orthorhombic Pd₃Cs₂S₄ (Fmmm, no. 69) / HSE06 / calculated Eg (direct) 2.53 eV